We ran EAM (force field) on CuAg (P-6m2) and found that its C44 is 30.32 GPa, its polycrystalline Poisson's ratio ν (Hill average) is 0.366, its longitudinal wave speed cL in a polycrystal is 4.064 km/s, its transverse acoustic velocity vT in polycrystalline form is 1.866 km/s and its elastic Debye temperature θD is 254.2 K.